DFT results

AuPt₃Sb₈ (R3̄, No. 148), (0001) face, 11.3 Å film; HSE06; computed band gap: 0.0 eV
ordered Rb₂K₄Sb₀.₅As₀.₅Bi (Imm2, No. 44); SCAN+rVV10; computed band gap: 0.2 eV
ordered Fe₃Al₀.₅Ga₀.₅Si₂ (P6/mmm, No. 191); HISS; computed band gap: 0.0 eV
ordered Sn₀.₅Ge₀.₅Se (P2₁/c, No. 14), nanosheet, 2 layers; HISS; computed band gap: 1.8 eV
Lu3In5 (Cmmm); optB88-vdW; computed band gap: 0.0 eV
PdZrSb (Pnma, No. 62), (001) face, 15.8 Å film; HSE06; computed band gap: 0.0 eV
Zn₂Pd₆B (Fm3̄m, No. 225), (111) face, 9.1 Å film; HSE06; computed band gap: 0.0 eV
AlNi₄ (Imma, No. 74), (001) face, 5.9 Å film; HSE06; computed band gap: 0.0 eV
Cd₂SePo (I4̄2d, No. 122); r2SCAN-L; computed band gap: 0.2 eV
SnCuScS₃ (Cmc2₁, No. 36), (110) face, 3.6 Å film; PBEsol; computed band gap: 1.6 eV
ordered Sn₀.₅Ge₀.₅C (P4̄m2, No. 115); N12-SX; computed band gap: 2.2 eV
SnPb₂SSe₂ (Imm2, No. 44); HSEsol; computed band gap: 0.3 eV